Calculated properties

amorphous Si3N4 with 4.3 NH2 and 4.3 NH per nm², reaction imidazole → N2C3H3* + H* (by N-H scission, opening one of the surface's Si-N bonds), 1.16 nm² cell, gas at 10 Pa | transition-state theory on rev-vdW-DF2//r2SCAN+rVV10 (remark: this method missed its lab check on sticking probabilities; its edge-sharing tetrahedra may be unusually reactive; one patch of a glass that a learned potential made; the product can fall back, so it assumes a further step that takes 1 s; the slab has a lower form) | log10(r_net / s⁻¹) per site at 150 °C, competing reactions neglected: -6.2 | log10(r_net / s⁻¹) per site at 250 °C, competing reactions neglected: -7.5 | log10(r_net / s⁻¹) per site at 350 °C, competing reactions neglected: -8.3 | log10(r_net / s⁻¹) per site at 450 °C, competing reactions neglected: -8.9
clean (111) facet of Cu, reaction Hf(NMe2)4 → Hf(NMe2)3* + NMe2* (Hf(NMe2)4 = tetrakis(dimethylamido)hafnium) at a full inhibitor layer of hexafluoroacetylacetone (enol) (bound by Hhfac → C5HO2F6* + ½ H2; 2.7 per nm²), 1.48 nm² cell, gas at 10 Pa | transition-state theory on optB88-vdW//r2SCAN+rVV10 (remark: not checked against measurements; from a constrained structure, not a true saddle; the inhibitors move aside, over an unknown barrier; the product can fall back, so it assumes a further step that takes 1 s; with estimated vibrations) | log10(r_net / s⁻¹) per site at 150 °C, competing reactions neglected: -29.4 | log10(r_net / s⁻¹) per site at 250 °C, competing reactions neglected: -27.3 | log10(r_net / s⁻¹) per site at 350 °C, competing reactions neglected: -25.9
bare W(110), reaction SiMe2(NMe2)2 → SiMe2(NMe2)* + NMe2* (SiMe2(NMe2)2 = bis(dimethylamino)dimethylsilane), 1.13 nm² cell, gas at 10 Pa | transition-state theory on optB88-vdW//r2SCAN+rVV10 (remark: r2SCAN+rVV10 missed its lab check on sticking probabilities; crowded by its periodic images) | log10(r_net / s⁻¹) per site at 150 °C, competing reactions neglected: 4.3 | log10(r_net / s⁻¹) per site at 250 °C, competing reactions neglected: 4.3 | log10(r_net / s⁻¹) per site at 350 °C, competing reactions neglected: 4.2 | log10(r_net / s⁻¹) per site at 450 °C, competing reactions neglected: 3.1
clean TiN(100), reaction [C5H4N]* + RuCp2 → C5H5* + [C5H4N]Ru(C5H5)* (RuCp2 = bis(cyclopentadienyl)ruthenium) at a full inhibitor layer of pyridine (bound by pyridine → C5H4N* + ½ H2; 4.5 per nm²), 1.78 nm² cell, gas at 10 Pa | transition-state theory on r2SCAN+rVV10 (remark: not checked against measurements; from a constrained structure, not a true saddle; the final products' energy is unknown; with estimated vibrations) | log10(r_net / s⁻¹) per site at 150 °C, competing reactions neglected: -66.0 | log10(r_net / s⁻¹) per site at 250 °C, competing reactions neglected: -53.3 | log10(r_net / s⁻¹) per site at 350 °C, competing reactions neglected: -44.7
amorphous HfO2 with 6.7 OH per nm², reaction O-H* + Hf(NEtMe)4 → O-Hf(NEtMe)3* + HNEtMe (Hf(NEtMe)4 = tetrakis(ethylmethylamido)hafnium) at a full inhibitor layer of acetylacetone (enol) (bound by Hacac + OH* → C5H7O2* + H2O; 3.3 per nm²), 1.19 nm² cell, gas at 10 Pa | transition-state theory on r2SCAN+rVV10 (remark: not checked against measurements; a surface atom is drawn up, over an unknown barrier; an unconfirmed saddle; crowded by its periodic images; one patch of a glass that a learned potential made; with estimated vibrations) | log10(r_net / s⁻¹) per site at 150 °C, competing reactions neglected: -21.9 | log10(r_net / s⁻¹) per site at 250 °C, competing reactions neglected: -19.1 | log10(r_net / s⁻¹) per site at 350 °C, competing reactions neglected: -17.2
a-Al2O3 (7.2 OH/nm²), reaction O-H* + MoCl5 → O-MoCl4* + HCl at a full inhibitor layer of acetic acid (bound by AcOH + OH* → C2H3O2* + H2O; 5.4 per nm²), less one molecule per cell,, 1.11 nm² cell, gas at 10 Pa | transition-state theory on optB88-vdW//r2SCAN+rVV10 (remark: not checked against measurements; a surface atom is drawn up, over an unknown barrier; from a constrained structure, not a true saddle; one patch of a glass that a learned potential made; the reference layer relaxed to a lower form; the slab has a lower form; the top may be a constrained point on the way into the layer; with estimated vibrations) | log10(r_net / s⁻¹) per site at 250 °C, competing reactions neglected: -14.5 | log10(r_net / s⁻¹) per site at 400 °C, competing reactions neglected: -11.8 | log10(r_net / s⁻¹) per site at 550 °C, competing reactions neglected: -10.1
native copper oxide modeled as Cu2O(100) with 5.6 bridging OH nm⁻², reaction C4H12NOSi* + H2O → C4H13NOSi + OH* at a full inhibitor layer of bis(dimethylamino)dimethylsilane (bound by SiMe2(NMe2)2 + H* → SiC4H12N* + C2H7N; 1.4 per nm²), 1.43 nm² cell, gas at 10 Pa | transition-state theory on r2SCAN+rVV10 (remark: this method missed its lab check on layers' densities and losses; the saddle may be that of another motion) | log10(r_net / s⁻¹) per site at 150 °C, competing reactions neglected: -8.4 | log10(r_net / s⁻¹) per site at 250 °C, competing reactions neglected: -6.4 | log10(r_net / s⁻¹) per site at 350 °C, competing reactions neglected: -5.1 | log10(r_net / s⁻¹) per site at 450 °C, competing reactions neglected: -4.1
a-SiO2 (4.1 OH/nm²), reaction O-[C3H9Si]* + Ru(EtCp)(dmpd) → O-Ru(EtCp)* + [C3H9Si]dmpd (Ru(EtCp)(dmpd) = (2,4-dimethylpentadienyl)(ethylcyclopentadienyl)ruthenium) at a full inhibitor layer of (dimethylamino)trimethylsilane (bound by SiMe3(NMe2) + H* → SiC3H9* + C2H7N; 2.8 per nm²), less one molecule per cell,, 1.45 nm² cell, gas at 10 Pa | transition-state theory on optB88-vdW//r2SCAN+rVV10 (remark: not checked against measurements; a higher saddle may lie on the way; from a constrained structure, not a true saddle; one patch of a glass that a learned potential made; the separated products may be too high; the slab has a lower form; with estimated vibrations) | log10(r_net / s⁻¹) per site at 150 °C, competing reactions neglected: -31.0 | log10(r_net / s⁻¹) per site at 250 °C, competing reactions neglected: -24.6 | log10(r_net / s⁻¹) per site at 350 °C, competing reactions neglected: -20.2
clean (0001) facet of Ru, reaction Hf(NEtMe)4 → C12H31HfN4* + H* (by C-H scission; Hf(NEtMe)4 = tetrakis(ethylmethylamido)hafnium) at a full inhibitor layer of butanethiol (bound by BuSH → C4H9S* + ½ H2; 5.7 per nm²), less one molecule per cell,, 1.57 nm² cell, gas at 10 Pa | transition-state theory on r2SCAN+rVV10 (remark: not checked against measurements; assumes that the H is carried off; with estimated vibrations) | log10(r_net / s⁻¹) per site at 150 °C, competing reactions neglected: -18.4 | log10(r_net / s⁻¹) per site at 250 °C, competing reactions neglected: -16.3 | log10(r_net / s⁻¹) per site at 350 °C, competing reactions neglected: -14.7
amorphous MoO3 with 4.1 OH/nm² (model of the native oxide on Mo), reaction pyridine → C5H5N(H)* (in which the surface's O-H bond parts, with what it took from the surface in brackets), 1.46 nm² cell, gas at 10 Pa | transition-state theory on ωB97M-V//r2SCAN+rVV10 (remark: r2SCAN+rVV10 missed its lab check on sticking probabilities; no saddle was found; one patch of a glass that a learned potential made; other bonds change too; the product can fall back, so it assumes a further step that takes 1 s) | log10(r_net / s⁻¹) per site at 150 °C, competing reactions neglected: 4.5 | log10(r_net / s⁻¹) per site at 250 °C, competing reactions neglected: 2.9 | log10(r_net / s⁻¹) per site at 350 °C, competing reactions neglected: 0.5 | log10(r_net / s⁻¹) per site at 450 °C, competing reactions neglected: -1.3
clean (110) facet of Mo, reaction SiMe3(NMe2) → C5H14NSi* + H* (by C-H scission; SiMe3(NMe2) = (dimethylamino)trimethylsilane), 1.12 nm² cell, gas at 10 Pa | transition-state theory on r2SCAN+rVV10 (remark: this method missed its lab check on sticking probabilities; assumes that the H is carried off) | log10(r_net / s⁻¹) per site at 150 °C, competing reactions neglected: 4.4 | log10(r_net / s⁻¹) per site at 250 °C, competing reactions neglected: 4.3 | log10(r_net / s⁻¹) per site at 350 °C, competing reactions neglected: 4.3 | log10(r_net / s⁻¹) per site at 450 °C, competing reactions neglected: 4.1
hydroxylated monoclinic ZrO2(-111), with 4.5 bridging OH per nm², reaction O-H* + HfCl4 → O-HfCl3* + HCl at a full inhibitor layer of butylphosphonic acid (bound by BuPO3H2 + OH* → PC4H10O3* + H2O; 4.5 per nm²), 1.33 nm² cell, gas at 10 Pa | transition-state theory on r2SCAN+rVV10 (remark: not checked against measurements; from a constrained structure, not a true saddle; the final products' energy is unknown; the reference layer relaxed to a lower form; with estimated vibrations) | log10(r_net / s⁻¹) per site at 150 °C, competing reactions neglected: -43.9 | log10(r_net / s⁻¹) per site at 250 °C, competing reactions neglected: -33.6 | log10(r_net / s⁻¹) per site at 350 °C, competing reactions neglected: -28.2